Calculations on the (11-20) surface of GaAl3AsSb3 (P3m1) (8.5 Å film) with sX-LDA yield an electron affinity (EA) of 3.97 eV. With DFT-r2SCAN, we obtain for Si substituting for Ga (4-fold site) in Ca2AgGa3Al4 (C222) (1 in 9) a lattice parameter along the a axis of 6.014 Å, a unit-cell edge length b of 6.010 Å, a lattice parameter c of 11.02 Å, a doped-site bond distance d_avg, averaged over the 4 nearest neighbours of 2.562 Å and a change in average atomic volume of -0.291 %. With DFT-HSE06, we obtain for the trigonal SnCsSbBr6(11-20) surface (P312) (11.2 Å thin film) a computed energy band gap of 3.06 eV. With DFT-HSE06, we obtain for neutral interstitial Sr in cubic Al4YSr (F-43m) (24-atom host supercell, chemical potentials taken from the elemental phases) (remark: doubtful: it includes the strain energy of another functional's geometry) an E_f of 5.67 eV.